GGA-PBEsol predicts that monoclinic WMoSb3 (Cm, #8) (at 1 GPa) has an electronic DOS in a window of about ±0.2 eV centered on the Fermi energy of 0.459 states/eV per atom.
r²SCAN gives tetragonal ZnLi8 (I4/mmm, #139) (remark: doubtful: the k-mesh, or the interpolation on it, may be too coarse) an electronic DOS in a window of about ±0.2 eV centered on the Fermi energy of 0.380 states/eV per atom.
GGA-PBEsol predicts that AuCu3Sn4 (P-3m1) (+1% uniaxial strain along [11-20], other dimensions held) has an electronic DOS in a window of about ±0.2 eV centered on the Fermi energy of 0.328 states/eV per atom, a ΔE vs. the undeformed cell of 0.561 meV per atom and a uniaxial normal stress (compression negative) of 1.164 GPa.
LDA (VWN) gives ZrMnPt2 (P4/mmm) an electronic DOS in a window of about ±0.2 eV centered on the Fermi energy of 0.620 states/eV per atom, a ⟨v_F⟩ of 3.866 10⁵ m/s, a spin polarization ratio near the Fermi energy of -66.64 % and a highest spin magnetic moment among all atomic sites of 2.853 μ_B.
rSCAN predicts that orthorhombic HfTi3C4 (Cmmm, #65) (-1% biaxial strain in the (001) plane) has an electronic DOS in a window of about ±0.2 eV centered on the Fermi energy of 0.131 states/eV per atom.
WC predicts that tetragonal CuNi4La2Si3 (P-4m2, #115) has an electronic DOS in a window of about ±0.2 eV centered on the Fermi energy of 0.713 states/eV per atom.
r²SCAN predicts that trigonal Pb4Ni3Pt2 (P3m1, #156) has an electronic DOS in a window of about ±0.2 eV centered on the Fermi energy of 0.504 states/eV per atom.
DFT-LDA gives monoclinic Mg2Ge2Se3Te3 (Cm, #8) (+1% biaxial strain in the (001) plane) an electronic DOS in a window of about ±0.2 eV centered on the Fermi energy of 0.151 states/eV per atom.